ordered PbZr0.5Ti0.5O3 (#160) | MACE-MPA-0+D3(BJ) (machine-learned potential) | volume per atom 13.7 Å³/atom